MgIn2SeSTe2 in P1 by r2SCAN meta-GGA => lowest zone-center optical phonon frequency (negative if imaginary) 55.80 cm^-1, orientationally averaged electronic relative permittivity ε_r,∞ 6.412, static refractive index n(0) averaged over directions 2.532
O4W2Zn in Fd-3m, biaxial ε_∥ = -1.5%, (111) plane by PET-MAD-S 1.6 (machine-learned potential) => lowest zone-center optical phonon frequency (negative if imaginary) -493.9 cm^-1
AlFe in Cmcm by r2SCAN meta-GGA => lowest zone-center optical phonon frequency (negative if imaginary) 125.0 cm^-1
Heusler InMgPd2 by HSE06 hybrid DFT => lowest zone-center optical phonon frequency (negative if imaginary) 103.8 cm^-1
Al2CFe2La2 in C2/m by SevenNet-l3i5 (machine-learned potential) => lowest zone-center optical phonon frequency (negative if imaginary) 92.92 cm^-1
C3IN in P21/m, pressurized to 3 GPa by LDA+SOC => lowest zone-center optical phonon frequency (negative if imaginary) 53.38 cm^-1
Ge4Hf4PdPt3 in P-43m by PET-MAD-S 1.6 (machine-learned potential) => lowest zone-center optical phonon frequency (negative if imaginary) 88.24 cm^-1
GeSi3 in I-42d, +1.5% uniaxial strain along [100] by DFT-LDA => lowest zone-center optical phonon frequency (negative if imaginary) 114.5 cm^-1
Cd4S3SeTe2Zn2 in C2, biaxial ε_∥ = -4.5%, (001) plane by DFT (PBEsol) => lowest zone-center optical phonon frequency (negative if imaginary) 27.94 cm^-1
Pd3Pt4Si in I4/mmm, +2.25% [110]/[001] shear strain by DFT (PBEsol) => lowest zone-center optical phonon frequency (negative if imaginary) 73.61 cm^-1
LiNbO2 in P63/mmc, biaxial ε_∥ = -1%, (10-10) plane by PET-OMat-S+D3(BJ) (machine-learned potential) => lowest zone-center optical phonon frequency (negative if imaginary) 66.60 cm^-1
LaPdYZn in Amm2 by DFT (PBEsol) => lowest zone-center optical phonon frequency (negative if imaginary) 73.25 cm^-1, electron-phonon coupling strength λ 0.731, electronic MFP λ_e (T = 300 K) 2.027 nm
AlBO4Zn in I-4, biaxial ε_∥ = +1.6%, (001) plane by r2SCAN+D4 => lowest zone-center optical phonon frequency (negative if imaginary) 181.8 cm^-1, orientationally averaged electronic relative permittivity ε_r,∞ 2.985, static refractive index n(0) averaged over directions 1.728, n_e − n_o -0.013
CaH6LuNa in P-6 by PBEsol+D3(BJ) => lowest zone-center optical phonon frequency (negative if imaginary) 62.09 cm^-1
Al3As2GaSb2 in P-4m2 by DFT (PBEsol) => lowest zone-center optical phonon frequency (negative if imaginary) 48.80 cm^-1
Na3Ba3AsSb2 in P-62m by rVV10 => lowest zone-center optical phonon frequency (negative if imaginary) 66.83 cm^-1